{"compound": "ZnO", "system": "Zn-site Tc, charge +3, spin 1, about C3v symmetry, nucleus: Tc with 5 O at 1.83 to 2.11 Å, part of the defect and with the most spin", "method": "DD-PBE0 on HSE06 geometries", "remark": "not checked against measurements", "e²qQ/h of ⁹⁹Tc [MHz]": 46.7}
{"compound": "antiferrodistortive SrTiO3", "system": "Tc_Ti, charge +2, spin 1/2, about C1 symmetry, nucleus: Tc with 6 O at 1.82 to 1.98 Å, part of the defect and with the most spin", "method": "HSE06", "remark": "not checked against measurements; some of the distortion may be the host's own", "e²qQ/h of ⁹⁹Tc [MHz]": -10.4, "electric field gradient asymmetry parameter": 0.37}
{"compound": "4H-SiC", "space_group": "P63mc", "system": "Tc on Si's site, 4H polytype, charge +1, spin 1, on the quasi-cubic site of Si, about C3v symmetry, nucleus: Tc with 4 C at 1.97 to 1.99 Å, part of the defect and with the most spin", "method": "DD-PBE0 on HSE06 geometries", "remark": "not checked against measurements", "e²qQ/h of ⁹⁹Tc [MHz]": -6.69}
{"compound": "rutile (TiO2)", "system": "Tc_Ti, charge 0, spin 3/2, about D2h symmetry, nucleus: Tc with 6 O at 1.99 to 2.00 Å, part of the defect and with the most spin", "method": "r²SCAN on HSE06 geometries", "remark": "not checked against measurements", "e²qQ/h of ⁹⁹Tc [MHz]": -7.41}